Mn impurity at the Sigma 3 (112) symmetric tilt boundary about [11̄0] in bcc Mo, Mo substitutional site, 1.4 Å off the boundary plane, 1 solute/0.73 nm² / r2SCAN (remark: this method missed its lab check) / E_seg vs. substitutional solute in bulk Mo (E_seg < 0: segregation favored): -0.08 eV